Simulation summary

## cubic RhNbGe (space group F-43m, no. 216), uniaxial strain ε = +1.5% along [110]
HSE06 hybrid DFT results
calculated smallest direct gap: 1.655 eV

## tetragonal Cu<sub>4</sub>MgP<sub>2</sub> (space group P4<sub>2</sub>/mnm, no. 136)
PET-OMAD-S (machine-learned potential) results
formation energy: -0.26 eV per atom

## Mn2FeAl (space group P4/mmm), on the lattice of Mn2FeGa
GGA-PBEsol results
remark: without LO-TO splitting
highest zone-center phonon: 402 cm⁻¹

## NbRuAl (space group Cmcm)
TM results
density of states within about 0.2 eV of the Fermi level: 0.467 states/eV per atom

## Zn2SiO4-III (space group Pnma), -0.5% biaxial strain in the (010) plane
PET-OMat-S (machine-learned potential) results
energy relative to the unstrained cell: 0.289 meV/atom
mean in-plane stress, positive in tension: -0.689 GPa

## cubic GaPtZrLi (space group F-43m, no. 216), (001) biaxial strain, ε<sub>∥</sub> = +4.5%, ε<sub>⊥</sub> = 0
DFT-LDA results
calculated band gap: 1.14 eV

## HgZn2Sn2Te5 (space group Imm2)
HSE06 hybrid DFT results
volume: 27.8 Å³ per atom

## tetragonal AuMoV<sub>2</sub> (space group P4/nmm, no. 129)
MACE-MPA-0 (machine-learned potential) results
bulk modulus: 204 GPa

## BaMg2P2 (space group Fddd)
GGA-PBEsol results
volume: 24.9 Å³ per atom

## tetragonal PtLaSi<sub>3</sub> (space group I4mm, no. 107)
HSE06 hybrid DFT results
remark: without LO-TO splitting
highest zone-center phonon: 403 cm⁻¹

## ScTiB4 (space group P6/mmm)
PET-MAD-S 1.6 (machine-learned potential) results
shear modulus (Hill average): 202.7 GPa
Young's modulus (Hill average): 446.8 GPa
elastic constant C11: 488.9 GPa
elastic constant C12: 30.24 GPa
elastic constant C13: 67.03 GPa
elastic constant C33: 382.9 GPa

## Cs4BaSr3Bi4 (space group I-42m), +1.6% biaxial strain in the (001) plane, other dimensions held
GGA-PBEsol results
remark: without LO-TO splitting
highest zone-center phonon: 128 cm⁻¹